Computed values

CHCCHCHCCH2C(ads) → CCH2CCHCHCC(ads) + H(ads) on the Ir(100) surface | rev-vdW-DF2 (remark: this method missed its lab check) | transition-state energy relative to the adsorbed reactant: 0.98 eV